Simulation summary

| compound | space group | theory | DFT-RPBE adsorption energy E_ads of S [eV] |
|---|---|---|---|
| (0001)-oriented Ag11Sb surface | No. 166 | RPBE | 0.02 |